First-principles data

| Compound | System | Method | Remark | Segregation energy at the most stable site, relative to the most stable site in bulk Ru (negative = bound) [eV] |
|---|---|---|---|---|
| Co at the (10-13)[1-210] symmetric tilt grain boundary in hcp Ru | 1.5 solute atoms per nm² | RPBE | the same calculation in r2SCAN missed its lab check | -0.26 |